Within transition-state theory on rev-vdW-DF2//r2SCAN+rVV10 (no better than guessing on published processes), the initial uptake of (2,4-dimethylpentadienyl)(ethylcyclopentadienyl)ruthenium after the inhibitor butanal (100 Pa; a full layer wherever it stays) on bare TiN(100) vs. a-SiO2, σ(OH) = 4.1 nm⁻² (precursor at 10 Pa) (remark: this method missed its lab check on sticking probabilities; first steps on ideal surfaces, not a film's selectivity; one patch of a glass that a learned potential made; the limits are for a further step that takes 1 s or no time; the slab has a lower form; this approach missed its lab check on selectivity; uptake on SiO2 is rough; uptake on TiN(100) may be too low) is found to have a lower bound of log10 of the TiN(100)-to-SiO2 uptake-rate ratio at 150 °C of -76.9 and an upper bound of the log10 uptake-rate ratio of TiN(100) to SiO2 at 150 °C of -67.5.